{"compound": "HfCo4Au", "space_group": "F-43m, No. 216", "method": "DFT-r2SCAN", "unscreened plasma energy of free electrons [eV]": 3.86, "lowest plasmon [eV]": 13.54, "plasmonic quality −ε1/ε2 at 633 nm": 0.18, "sunlight absorbed by an opaque piece [%]": 38, "daylight through a 10 nm film [%]": 24, "mean interband ε2 from 800 to 2500 nm": 53}